chromium tin fluoride (CrSn2F6) (P-1) by r²SCAN+U+rVV10 => hole DOS mass mdh 8.2 m0, VB effective density of states at room temperature 5.9e+20 per cm³, valence-band separation Ev1 − Ev2 within the VBM spin channel 0.04 eV
Zr3Rh2Ag (P4/mmm) by r2SCAN => ε2 at 3 eV excluding the intraband (Drude) term 9.0, ε2 at 5 eV excluding the intraband (Drude) term 9.6
La2AgSi (P21/m) by r2SCAN => distance between the nearest silver and silicon atoms 2.79 Å, distance between the nearest lanthanum and silver atoms 3.19 Å, distance between the nearest lanthanum and silicon atoms 3.19 Å
intermetallic NiPt2Zn (Cmmm) by r2SCAN => local magnetic moment on Ni 0.88 μB, local magnetic moment on Pt 0.17 μB
AuPuBr6 (C2/m) by r²SCAN+rVV10 => me* 4.30 m0
LaMg6Si2 (P4/mmm) by r2SCAN (remark: metallic, and in good metals electrons carry most of the heat) => Pugh's ratio B/G 1.42, longitudinal sound velocity vL 6.05 km/s, transverse wave speed cT 3.65 km/s, average sound speed v_avg 4.03 km/s, TD 428 K, minimum lattice thermal conductivity 0.95 W/m-K
Sr2La2CoFeO8 (Pm) by r²SCAN+U => mean atoms-in-molecules (AIM) basin volume for Sr 15.7 Å3, mean atoms-in-molecules (AIM) basin volume for La 18.2 Å3, mean atoms-in-molecules (AIM) basin volume for Co 7.6 Å3, mean atoms-in-molecules (AIM) basin volume for Fe 7.1 Å3, mean atoms-in-molecules (AIM) basin volume for O 13.1 Å3
strontium niobium oxide (Sr4Nb3O10) (I4/mmm) by r2SCAN => absorption cross section per particle volume (C_abs/V) for a small sphere immersed in water, 400 to 700 nm 6.5 μm²/μm³, absorption cross section per particle volume (C_abs/V) for a small sphere immersed in water, 700 to 1350 nm 51 μm²/μm³